DFT results

## GaAlN2 in P3m1, no. 156
DFT-PBEsol results
volume per atom: 10.9 Å³ per atom

## GaAl3As3Bi in R3m, neutral Al vacancy (next to 1 As and 3 Bi), 32-atom cell
DFT-r2SCAN results
remark: doubtful: the moment doesn't fit the electron count, so bands are partly filled on this k-mesh
net magnetic moment of the simulation cell (spin only): 1.101 μB
maximum local spin moment: 0.136 μB

## TaTiSi2 in Cmmm, (100) surface, 3.6 Å film
DFT-PBE results
work function: 3.62 eV

## TaW2, thin (10-10)-oriented layer, ≈8-Å-thick layer, film plane {211} in the underlying cubic frame
DFT-PBE results
work function: 4.26 eV